First-principles data

orthorhombic Co₅IrTa₂ (Amm2, orthorhombic) by MACE-MPA-0 (machine-learned potential) → bulk modulus 258 GPa